PBE0-D3(BJ)//ωB97X-D3(BJ) run on gaseous Mo(cod)(CO)⁻, doublet, anion of: carbonyl(1,5-cyclooctadiene)molybdenum finished: change in electronic energy from doublet to quartet = 0.36 eV
B2GP-PLYP-D3(BJ)//ωB97X-D3(BJ) run on gaseous W(OMe)3, name: trimethoxotungsten finished: change in electronic energy from doublet to quartet = 0.26 eV
ωB97M-V//ωB97X-D3(BJ) run on gaseous Ni(O2CH)2⁺, doublet, cation of: bis(formato)nickel finished: change in electronic energy from doublet to quartet = 0.65 eV
ωB97M-V//ωB97X-D3(BJ) run on gaseous Co(MeCp)2, name: bis(methylcyclopentadienyl)cobalt finished: change in electronic energy from doublet to quartet = 0.20 eV
B2GP-PLYP-D3(BJ)//ωB97X-D3(BJ) run on gaseous Ru(CNMe)⁻, doublet, anion of: (methyl isocyanide)ruthenium (remark: spin-contaminated) finished: change in electronic energy from doublet to quartet = 0.65 eV
r2SCAN-D4//ωB97X-D3(BJ) run on gaseous MnI(CO)3⁻, doublet, anion of: tricarbonyliodomanganese finished: change in electronic energy from doublet to quartet = 0.54 eV
PBE0-D3(BJ)//ωB97X-D3(BJ) run on gaseous W(CO)(N2)⁻, doublet, anion of: carbonyl(dinitrogen)tungsten finished: change in electronic energy from doublet to quartet = 0.27 eV
B2GP-PLYP-D3(BJ)//ωB97X-D3(BJ) run on gaseous Mo(CO)2(PMe3)⁺, doublet, cation of: dicarbonyl(trimethylphosphine)molybdenum finished: change in electronic energy from doublet to quartet = 0.59 eV
B2GP-PLYP-D3(BJ)//ωB97X-D3(BJ) run on gaseous Fe(dmbd)(CO)2⁺, doublet, cation of: dicarbonyl(2,3-dimethylbutadiene)iron (remark: a ground state's spin is unsure) finished: change in electronic energy from doublet to quartet = 0.47 eV
B2GP-PLYP-D3(BJ)//ωB97X-D3(BJ) run on gaseous Ta(O)H⁺, doublet, cation of: hydridooxotantalum (remark: a ground state's spin is unsure) finished: change in electronic energy from doublet to quartet = 0.52 eV
B2GP-PLYP-D3(BJ)//ωB97X-D3(BJ) run on gaseous OsH4⁺, doublet, cation of: osmium tetrahydride finished: change in electronic energy from doublet to quartet = 0.26 eV
PBE0-D3(BJ)//ωB97X-D3(BJ) run on gaseous IrClBr2⁻, doublet, anion of: dibromochloroiridium (remark: a ground state's spin is unsure) finished: change in electronic energy from doublet to quartet = 0.06 eV
ωB97M-V//ωB97X-D3(BJ) run on gaseous Ni(OH)(acac)⁺, doublet, cation of: (acetylacetonato)(hydroxo)nickel (remark: a ground state's spin is unsure; spin-contaminated) finished: change in electronic energy from doublet to quartet = 0.03 eV
ωB97M-V//ωB97X-D3(BJ) run on gaseous NiBr2⁺, doublet, rearranged, cation of: nickel dibromide (remark: a ground state's spin is unsure; spin-contaminated) finished: change in electronic energy from doublet to quartet = 0.12 eV
B2GP-PLYP-D3(BJ)//ωB97X-D3(BJ) run on gaseous Mo(CO)3(CNMe)⁺, doublet, cation of: tricarbonyl(methyl isocyanide)molybdenum finished: change in electronic energy from doublet to quartet = 0.48 eV
ωB97M-V//ωB97X-D3(BJ) run on gaseous Ru(CO)(PH3)⁺, doublet, cation of: carbonyl(phosphine)ruthenium finished: change in electronic energy from doublet to quartet = 0.27 eV
PBE0-D3(BJ)//ωB97X-D3(BJ) run on gaseous TaOI⁻, doublet, anion of: iodooxotantalum finished: change in electronic energy from doublet to quartet = 0.05 eV
PBE0-D3(BJ)//ωB97X-D3(BJ) run on gaseous Ta(OEt)2, name: diethoxotantalum (remark: a ground state's spin is unsure) finished: change in electronic energy from doublet to quartet = -0.06 eV
r2SCAN-D4//ωB97X-D3(BJ) run on gaseous VI3⁺, doublet, cation of: vanadium triiodide finished: change in electronic energy from doublet to quartet = 1.09 eV
r2SCAN-D4//ωB97X-D3(BJ) run on gaseous RhMe⁺, doublet, cation of: methylrhodium finished: change in electronic energy from doublet to quartet = 0.07 eV
PBE0-D3(BJ)//ωB97X-D3(BJ) run on gaseous TiMe2⁻, doublet, anion of: dimethyltitanium finished: change in electronic energy from doublet to quartet = 0.14 eV
r2SCAN-D4//ωB97X-D3(BJ) run on gaseous Zr(NH2), name: amidozirconium (remark: a ground state's spin is unsure) finished: change in electronic energy from doublet to quartet = -0.06 eV
ωB97M-V//ωB97X-D3(BJ) run on gaseous ZrI2⁻, doublet, anion of: zirconium diiodide (remark: a ground state's spin is unsure) finished: change in electronic energy from doublet to quartet = 0.22 eV
r2SCAN-D4//ωB97X-D3(BJ) run on gaseous ReOBr⁻, doublet, anion of: bromooxorhenium finished: change in electronic energy from doublet to quartet = 0.31 eV
B2GP-PLYP-D3(BJ)//ωB97X-D3(BJ) run on gaseous FeCl(CO)3, name: tricarbonylchloroiron (remark: a ground state's spin is unsure) finished: change in electronic energy from doublet to quartet = 0.43 eV
PBE0-D3(BJ)//ωB97X-D3(BJ) run on gaseous OsBr4⁺, doublet, cation of: osmium tetrabromide finished: change in electronic energy from doublet to quartet = 0.16 eV
r2SCAN-D4//ωB97X-D3(BJ) run on gaseous W(PF3)2⁻, doublet, anion of: bis(trifluorophosphine)tungsten finished: change in electronic energy from doublet to quartet = 0.23 eV
PBE0-D3(BJ)//ωB97X-D3(BJ) run on gaseous RuOBr2⁺, doublet, cation of: dibromooxoruthenium finished: change in electronic energy from doublet to quartet = 0.18 eV
r2SCAN-D4//ωB97X-D3(BJ) run on gaseous MoCl2(PMe3)2⁻, doublet, anion of: dichlorobis(trimethylphosphine)molybdenum (remark: a ground state's spin is unsure) finished: change in electronic energy from doublet to quartet = 0.06 eV
B2GP-PLYP-D3(BJ)//ωB97X-D3(BJ) run on gaseous Ir(thd)⁻, doublet, anion of: (2,2,6,6-tetramethyl-3,5-heptanedionato)iridium (remark: a ground state's spin is unsure; spin-contaminated) finished: change in electronic energy from doublet to quartet = 0.08 eV
PBE0-D3(BJ)//ωB97X-D3(BJ) run on gaseous WOI2⁻, doublet, anion of: diiodooxotungsten finished: change in electronic energy from doublet to quartet = 0.18 eV
B2GP-PLYP-D3(BJ)//ωB97X-D3(BJ) run on gaseous IrMeCl, name: chloro(methyl)iridium (remark: a ground state's spin is unsure) finished: change in electronic energy from doublet to quartet = 0.20 eV